RbTlTeSe4 (No. 8) / GGA-PBEsol / transverse speed of sound in a polycrystal 1.334 km/s / elastic Debye temperature 143.4 K
In2SiGeO6 (No. 157) / PBE0-1/3 / transverse speed of sound in a polycrystal 3.332 km/s / elastic Debye temperature 461.3 K
Ra4TeSeF4 (No. 65) / GGA-PBEsol / transverse speed of sound in a polycrystal 1.594 km/s / elastic Debye temperature 177.0 K
Ca4AsP11 (No. 1) / GGA-PBEsol / transverse speed of sound in a polycrystal 2.943 km/s / elastic Debye temperature 350.7 K
Ta2MoWN4 (No. 38) / PET-OMat-S (machine-learned potential) / transverse speed of sound in a polycrystal 3.687 km/s / elastic Debye temperature 556.0 K
Hf3Co3Ni3In2Ga (No. 44) / PET-OMat-S (machine-learned potential) / transverse speed of sound in a polycrystal 2.223 km/s / elastic Debye temperature 301.9 K
BaCd2Pb3S6 (No. 12) / GGA-PBEsol / transverse speed of sound in a polycrystal 1.816 km/s / elastic Debye temperature 208.6 K
Sn3PbGe2Si2 (No. 5) / PET-OMAD-S (machine-learned potential) / transverse speed of sound in a polycrystal 2.027 km/s / elastic Debye temperature 221.9 K
Na3In3Se2S4 (No. 12) / PET-OMAD-S (machine-learned potential) / transverse speed of sound in a polycrystal 2.316 km/s / elastic Debye temperature 274.2 K
BeZnCdTe3 (No. 9) / SevenNet-0 (machine-learned potential) / transverse speed of sound in a polycrystal 1.564 km/s / elastic Debye temperature 170.7 K
Sc8Se7S5 (No. 5) / PET-MAD-S 1.6 (machine-learned potential) / transverse speed of sound in a polycrystal 3.139 km/s / elastic Debye temperature 363.2 K
ScAsSe3 (No. 11) / GGA-PBEsol / transverse speed of sound in a polycrystal 2.059 km/s / elastic Debye temperature 237.1 K
Ni7Al (I4/mmm) / GGA-PBEsol / transverse speed of sound in a polycrystal 3.430 km/s / elastic Debye temperature 518.9 K
Ag2In2Zr2Te3Se3 (Pm) / GGA-PBEsol / transverse speed of sound in a polycrystal 1.636 km/s / elastic Debye temperature 182.1 K
SrIn2S2Se2 (No. 66) / GGA-PBEsol / transverse speed of sound in a polycrystal 2.030 km/s / elastic Debye temperature 224.3 K
Pt8AgAu (No. 10) / EAM (force field) / transverse speed of sound in a polycrystal 1.581 km/s / elastic Debye temperature 214.2 K